| compound | case | functional | remark | result |
|---|---|---|---|---|
| β-Ga2O3 | complex of a C substitutional on O and the H interstitial, charge 0, spin 1/2, on the O site with 3 Ga at a mean 1.91 Å, about Cs symmetry, nucleus: O with 4 Ga at 1.87 to 2.09 Å, 2.87 Å from the atom with the most spin, mean of 2 alike | r2SCAN on HSE06 geometries | this charge is never the stable one; in a test radical the isotropic part was over 25% off the all-electron value | a_iso(¹⁷O) -9.22 MHz; ¹⁷O anisotropic HFCC A_aniso (A∥ = A_iso + 2A_aniso) -5.25 MHz |
| monoclinic O2Zr | Ge substitutional on Zr, charge +1, spin 1/2, about C1 symmetry, nucleus: O with 1 Ge at 1.88 Å and 2 Zr at 2.15 to 2.28 Å, 2.62 Å from the atom with the most spin | DD-PBE0 on HSE06 geometries | - | a_iso(¹⁷O) -2.90 MHz; ¹⁷O anisotropic HFCC A_aniso (A∥ = A_iso + 2A_aniso) -7.04 MHz; electric quadrupole interaction constant eQV_zz/h of O-17 -5.26 MHz; Voronoi spin population of the atom 0.038 electrons |